DFT results

Calculations on the Sb_Bi defect in GdBiO4 in C2/c, monoclinic (1 in 4) with DD-r²SCANH yield a calculated HOMO-LUMO energy gap ΔE_HL of 2.382 eV, a net spin magnetization integrated over the cell of 28 Bohr magnetons and a largest single-site spin moment (m_max) of 6.946 Bohr magnetons.
Calculations on the P_Se defect in Zr3S4Se2 in P-3m1, trigonal (1 in 14) with HSE06+D3(BJ) yield a calculated HOMO-LUMO energy gap ΔE_HL of 0.000 eV.
With GGA-PBEsol, we obtain for the C_N defect (site 4 of 4) in ordered MgSn0.5Si0.5N2 in P21, monoclinic (1 in 16) a calculated HOMO-LUMO energy gap ΔE_HL of 0.400 eV.
With r²SCAN0, we obtain for Fe substituting for Cd in wurtzite CdS in P63mc (1 in 18) a calculated HOMO-LUMO energy gap ΔE_HL of 2.974 eV, a net spin magnetization integrated over the cell of 4 Bohr magnetons and a largest single-site spin moment (m_max) of 3.609 Bohr magnetons.
With GGA-PBEsol, we obtain for the C_As defect in SC16 gallium monoarsenide (6.25% C) a calculated HOMO-LUMO energy gap ΔE_HL of 0.000 eV.
With HSE, we obtain for the neutral V_Ga defect (next to 4 P) in ordered In0.5Ga0.5P0.75As0.25 in Amm2, orthorhombic (32-atom cell) a calculated HOMO-LUMO energy gap ΔE_HL of 0.000 eV.
With TM, we obtain for Mn2CoAl in F-43m (remark: doubtful: the moment doesn't fit the electron count, so bands are partly filled on this k-mesh) a calculated HOMO-LUMO energy gap ΔE_HL of 0.000 eV.
Calculations on the neutral V_Rb defect in ordered Rb0.5Na0.5MgP in P4mm, tetragonal (24-atom cell) with DD-RSH-CAM yield a calculated HOMO-LUMO energy gap ΔE_HL of 0.000 eV, a net spin magnetization integrated over the cell of 1 Bohr magnetons and a largest single-site spin moment (m_max) of 0.077 Bohr magnetons.